Crystal & Space group & Case & Functional & Remark & Result \\
\hline
BaSrF$_2$ & R$\bar{3}$m, rhombohedral & - & PET-MAD-S 1.6 (machine-learned potential) & - & lowest zone-centre optic mode frequency (negative when imaginary) 75.80 1/cm \\
CdHgZn$_2$S$_3$Se & Cm, monoclinic & - & RS-DDH & - & calculated minimum direct band gap 1.867 eV \\
Ga7As6Sb & R3m & - & r²SCAN & - & ΔE$_f$ -0.4 eV per atom \\
AgF$_3$Mn & No. 221 & - & GGA-PBEsol & - & bulk elastic modulus 84 GPa \\
SrLiP & P63/mmc & - & optPBE-vdW & - & bulk elastic modulus 46 GPa \\
SrNiPdGeSi & Pma2 & - & GGA-PBEsol & - & ΔE$_f$ -0.7 eV per atom \\
Hf2Ni2AlAs & I-42d & +1% uniaxial strain along [001] & HSE & - & mean ε$_{trans}$ -0.252 % \\
Au$_2$AgIn & I4/mmm, tetragonal & - & r²SCAN & doubtful & average nearest-neighbour interatomic distance 2.936 Å; lattice constant a 4.271 Å; c 8.062 Å \\